Calculated properties

DFT (r2SCAN) gives trigonal Sc$_{3}$YAl$_{2}$N$_{6}$ (#164) a mean electron mass of 0.34 m_e.

r²SCAN+D4 gives orthorhombic Ca$_{2}$CdZnSe$_{4}$ (#38) a mean electron mass of 0.22 m_e.

DFT (r2SCAN) gives cubic TiAuIn (#216) a mean electron mass of 0.68 m_e.

r²SCAN+rVV10 predicts that tetragonal AlPS$_{4}$ (#82) has a mean electron mass of 0.77 m_e.

DFT (PBEsol) predicts that tetragonal CdZn$_{2}$SSe$_{2}$ (#119) has a mean electron mass of 0.10 m_e.

hybrid DFT (HSE06) gives Cu2HgSiS4 (I-42m) a mean electron mass of 0.21 m_e.

DFT (PBEsol) predicts that triclinic KHgBiBr$_{3}$Cl$_{3}$ (#1) (remark: doubtful: it relaxed to a cell whose proportions differ from the given one's by over 8%) has a mean electron mass of 0.74 m_e.

PBEsol+D3(BJ) gives monoclinic Au$_{2}$MgSiO$_{4}$ (#12) (remark: doubtful: the gap is so narrow that the bands may be inverted) a mean electron mass of 0.29 m_e.

vdW-DF3-opt1 gives tetragonal KNaCdTe$_{2}$ (#119) a mean electron mass of 0.14 m_e.

mBEEF predicts that orthorhombic KRbCl$_{2}$F$_{2}$ (#63) has a mean electron mass of 1.95 m_e.

DFT (r2SCAN) predicts that rhombohedral Mg$_{2}$LaTaO$_{6}$ (#148) (remark: doubtful) has a mean electron mass of 1.26 m_e.

hybrid DFT (HSE06) predicts that monoclinic CaMgIn$_{4}$O$_{8}$ (#6) has a mean electron mass of 0.30 m_e.

DFT (r2SCAN) gives monoclinic CsKBi$_{2}$O$_{4}$ (#5) a mean electron mass of 0.79 m_e.

DFT (r2SCAN) gives tetragonal CdHg$_{2}$SnTe$_{4}$ (#82) a mean electron mass of 0.24 m_e.

DFT (LDA) predicts that monoclinic Be$_{2}$SnGeP$_{2}$As$_{2}$ (#5) has a mean electron mass of 0.30 m_e.

DFT (r2SCAN) predicts that rhombohedral KLi$_{2}$As (#160) has a mean electron mass of 0.22 m_e.

rVV10 predicts that trigonal Be$_{6}$S$_{5}$O (#157) has a mean electron mass of 0.52 m_e.

r²SCAN+D3(BJ)-ATM predicts that monoclinic Bi$_{2}$LuO$_{4}$F (#12) has a mean electron mass of 0.42 m_e.

DFT (PBEsol) predicts that orthorhombic Zn$_{2}$Cd$_{3}$SSe$_{4}$ (#44) has a mean electron mass of 0.08 m_e.

DFT (PBEsol) predicts that rhombohedral CsInBr$_{2}$ (#166) has a mean electron mass of 0.44 m_e.

N12 predicts that monoclinic La$_{8}$Se$_{3}$S$_{9}$ (#6) has a mean electron mass of 0.55 m_e.

rMS-RPBEl gives monoclinic CdAsS$_{2}$Br (#12) (remark: doubtful: it relaxed to a cell whose proportions differ from the given one's by over 8%) a mean electron mass of 0.46 m_e.

DFT (r2SCAN) gives monoclinic Li$_{2}$AcInSe$_{3}$S (#8) a mean electron mass of 0.55 m_e.

DFT (r2SCAN) gives hexagonal K$_{4}$Na$_{2}$AsSb (#187) a mean electron mass of 0.15 m_e.